Within r²SCAN, antiperovskite Sc3InC in Pm-3m is found to have a states at the Fermi level of 0.068 per eV per atom.
Within r²SCAN, Fe2Ni8Sn in No. 12 is found to have a states at the Fermi level of 0.71 per eV per atom.
Within r²SCAN, CuAg2Zn3 in No. 65 is found to have a states at the Fermi level of 0.22 per eV per atom.
Na2RhO3 in No. 12 was studied in r²SCAN, where its states at the Fermi level equals 0.14 per eV per atom.
Within r²SCAN, Ag2Au5Ga in No. 55 is found to have a states at the Fermi level of 0.28 per eV per atom.
Ac2VN3 in C2/c was studied in r²SCAN, where its states at the Fermi level equals 0.45 per eV per atom.
Within r²SCAN, MnPt5Zn6 in No. 65 is found to have a states at the Fermi level of 0.25 per eV per atom.
Within r²SCAN, Y3Pt2Ge3 in No. 63 is found to have a states at the Fermi level of 0.24 per eV per atom.
Within r²SCAN, NbRhZn in P-62m is found to have a states at the Fermi level of 0.82 per eV per atom.
Sc5Mn in No. 12 was studied in r²SCAN, where its states at the Fermi level equals 0.82 per eV per atom.
Within r²SCAN, La5PdSn2 in No. 55 is found to have a states at the Fermi level of 0.75 per eV per atom.
MgAg14Ga in No. 38 was studied in r²SCAN, where its states at the Fermi level equals 0.34 per eV per atom.
Within r²SCAN, TiNb2Mn in I4/mmm is found to have a states at the Fermi level of 0.77 per eV per atom.
Within r²SCAN, La2Cu3Ga in No. 44 is found to have a states at the Fermi level of 0.76 per eV per atom.
Within r²SCAN+rVV10, K2PaUTe4 in P2/m is found to have a states at the Fermi level of 0.29 per eV per atom.
Within r²SCAN+rVV10, Bi5Se5S2 in No. 12 is found to have a states at the Fermi level of 0.30 per eV per atom.